Computed values

At the r²SCAN on HSE06 geometries level, Cd substituting for Hf in monoclinic HfO2 (charge -1, spin 1/2, about C1 symmetry, nucleus: Hf with 7 O at 1.98 to 2.31 Å, 4.69 Å from the atom with the most spin) (remark: this charge is never the stable one; the isotropic part lacks core polarization) shows an A_iso(¹⁷⁷Hf) of 9.95 MHz and a dipolar ¹⁷⁷Hf hyperfine coupling constant T (A∥ = a_iso + 2T) of 1.40 MHz.